Calculated properties

We ran r²SCAN+rVV10 on a body-centered cubic V(100)/bcc Cr(100) junction and found that its work of separation is 5.54 J m⁻², its minimum atom–atom distance between film and substrate is 2.56 Å and its CPD is 0.100 eV.
When a cubic TbHg(110)/rhombohedral Sr3P2O8(01-12) junction, coincidence cell 2 is calculated with r²SCAN+rVV10, the minimum atom–atom distance between film and substrate is 2.26 Å and the interface dipole is 1.70 eV.
When a rutile-type IrO2(100)/rhombohedral BaTiO3(11-20) junction, coincidence cell 2 is calculated with r²SCAN+rVV10 (remark: this method failed a lab check: work of separation), the work of separation is 1.95 J m⁻².
We ran r²SCAN+rVV10 with HSE06 band edges on a film of rhombohedral TiNb3O6(11-20) on monoclinic BiVO4(11-1) and found that its VBO (TiNb3O6 − BiVO4) is 1.75 eV and its CBO (TiNb3O6 − BiVO4) is -0.0395 eV.
We ran r2SCAN meta-GGA on TiAl in contact with AlP(110) and found that its γ_int is 0.0718 J m⁻².
When V3GaC (Pnma) is calculated with r2SCAN meta-GGA, the formation energy from the elements is -0.4 eV atom⁻¹.
When InSb/InAs0.125Sb0.875 on InAs0.125Sb0.875(001) is calculated with HSE06 with spin–orbit coupling (remark: a layer has next to no gap), the CBO (InAs0.125Sb0.875 − InSb) is -0.189 eV, the VBO (InSb − InAs0.125Sb0.875) is 0.0684 eV, the calculated band gap E_g of InSb is 0.104 eV and the calculated band gap E_g of InAs0.125Sb0.875 is -0.0165 eV.
When a film of orthorhombic BaPdS2(010) on cubic NaCl(110), coincidence cell 2 is calculated with r²SCAN+rVV10 with HSE06 band edges, the VBO (BaPdS2 − NaCl) is 2.88 eV and the CBO (BaPdS2 − NaCl) is -2.60 eV.
We ran r²SCAN+rVV10 on P63/mmc Mg(0001) on R-3m RbLuO2(0001), fit 3 (remark: this method failed a lab check: work of separation) and found that its work of separation is 0.260 J m⁻².
When a B1 NdSb(100)/hexagonal AlN(10-10) Schottky contact is calculated with r²SCAN+rVV10 with HSE06 band edges (remark: this method failed a lab check: a barrier's change between two metals on one substrate; 4f levels left out), the electron barrier height is 2.17 eV and the hole barrier height is 3.47 eV.
We ran r²SCAN+rVV10 on a CsCl-type YAg(111)/orthorhombic AuSn4(001) junction and found that its work of separation is 2.42 J m⁻², its minimum atom–atom distance between film and substrate is 2.70 Å and its CPD is -1.64 eV.
We ran r²SCAN+rVV10 with HSE06 band edges on a film of cubic SrSe(100) on tetragonal LaOF(001) and found that its VBO (SrSe − LaOF) is 2.01 eV and its CBO (SrSe − LaOF) is -1.45 eV.